Simulation summary

H⁺ dissociation from aqueous [SiO(OH)₃]⁻ to form [SiO₂(OH)₂]²⁻ by r²SCAN-D4/SMD//B3LYP-D4 with 12 explicit outer waters (remark: the same calculation in ωB97M-V/SMD missed its lab check; the method's mean absolute error on like measurements is 2.6 log units) -> acidity constant pK_a at 25 °C 10.1
aqueous equilibrium HBr ⇌ Br⁻ + H⁺ by PBE0-D3(BJ)/SMD//B3LYP-D4 with 12 explicit outer waters (remark: the method's mean absolute error on like measurements is 1.6 log units; a species often fell apart among outer waters) -> acidity constant pK_a at 25 °C -14.7
acid dissociation [As(H₂PO₄)(OH)₂] ⇌ [As(HPO₄)(OH)₂]⁻ + H⁺ in water, ligand, in any protonation state: phosphate by r²SCAN-D4/SMD//B3LYP-D4 with no outer waters and a literature proton hydration energy (remark: the same calculation in ωB97M-V/SMD missed its lab check; the method's mean absolute error on like measurements is 4.0 log units) -> acidity constant pK_a at 25 °C 1.6
the aqueous equilibrium [Zn(C4H4O6)(H2O)5] ⇌ [Zn(C4H4O6)(OH)(H2O)4]⁻ + H⁺, ligand, in any protonation state: L-tartrate by PBE0-D3(BJ)/SMD//B3LYP-D4 with 12 explicit outer waters (remark: the same calculation in ωB97M-V/SMD missed its lab check; the method's mean absolute error on like measurements is 2.2 log units) -> acidity constant pK_a at 25 °C 9.4
H⁺ dissociation from aqueous [WO₂Cl₂(OH)(H₂O)]⁻ to form [WO₂Cl₂(OH)₂]²⁻ by PBE0-D3(BJ)/SMD//B3LYP-D4 with 12 explicit outer waters (remark: the same calculation in ωB97M-V/SMD missed its lab check; the method's mean absolute error on like measurements is 2.2 log units) -> acidity constant pK_a at 25 °C 1.0
the aqueous equilibrium [In(C2H3O2)(H2O)5]²⁺ ⇌ [In(C2H3O2)(OH)(H2O)4]⁺ + H⁺, ligand, in any protonation state: acetate by ωB97M-V/C-PCM//B3LYP-D4 with no outer waters and a literature proton hydration energy (remark: the same calculation in ωB97M-V/SMD missed its lab check) -> acidity constant pK_a at 25 °C -4.9
the aqueous equilibrium [Y(H2O)8]³⁺ ⇌ [Y(OH)(H2O)7]²⁺ + H⁺ by r²SCAN-D4/SMD//B3LYP-D4 with 12 explicit outer waters (remark: the same calculation in ωB97M-V/SMD missed its lab check; the method's mean absolute error on like measurements is 2.6 log units) -> acidity constant pK_a at 25 °C 3.8
acid ionization of [RuO₃(OH)(H₂O)] to [RuO₄]⁻ and H⁺ with loss of H₂O in aqueous solution by ωB97M-V/SMD//B3LYP-D4 with no outer waters and a literature proton hydration energy (remark: this method missed its lab check; the method's mean absolute error on like measurements is 4.1 log units) -> acidity constant pK_a at 25 °C -5.2, standard-state reaction Gibbs free energy (25 °C) -29.4 kJ mol⁻¹